{"compound": "(112̄0)-oriented RbCdInCl₆ surface", "space_group": "P312", "system": "10.0 Å thick layer", "method": "HISS", "computed E_gap [eV]": 5.27}
{"compound": "(110)-oriented Pb₂Sn₂S₃Se surface", "space_group": "P4mm", "system": "11.7 Å thick layer", "method": "HSE", "computed E_gap [eV]": 1.82}
{"compound": "RbTbS₂", "space_group": "R3̄m", "method": "GGA-PBEsol", "computed E_gap [eV]": 0.19}
{"compound": "Mg₂Pt₄Pd₂B", "system": "(101)-oriented slab, approx. thickness: 9 Å, orientation: {111} (parent cubic basis)", "method": "DFT-LDA", "computed E_gap [eV]": 0.00}